Calculated properties

[RPBE] Ru substituting for Al at the Σ5 (310)[001] symmetric tilt grain boundary in CsCl-type IrAl, one solute atom per 0.85 nm² (remark: not checked against measurements): energy of the solute at its most stable segregation site minus that on a substitutional site in bulk IrAl = -1.29 eV